Compound	System	Method	Remark	RA of the spin-up channel alone [fΩ m²]	Specific resistance of the spin-down channel [fΩ m²]
Ru_Al at the Σ5(210)[001] STGB in RuAl (CsCl structure)	2.51 at/nm² of solute	LDA + Landauer transport	the same calculation in r2SCAN missed its lab check on pure metals' clean boundaries; the functionals differ on the solute's moment; may not be converged; its magnetic state is unsure	3.65	3.65
substitutional Mn on Si sites at the (101) twin boundary in C54 TiSi2	solute density 2.49 per nm², axis labels chosen so that a < b < c	PBEsol + Landauer transport	the same calculation in r2SCAN missed its lab check on pure metals' clean boundaries; what a magnetic solute adds depends strongly on the functional; may not be converged	1.81	3.14
Mn at the Σ9 (221)[1-10] symmetric tilt grain boundary in fcc Rh	sitting substitutionally on Rh positions, solute excess counted as 1.15 solute atoms per nm²	PBEsol + Landauer transport	the same calculation in r2SCAN missed its lab check on pure metals' clean boundaries; what a magnetic solute adds depends strongly on the functional; may not be converged	0.835	0.916